- VO2 (I41/amd): PBEsol (remark: doubtful) largest on-site spin moment 1.048 Bohr magnetons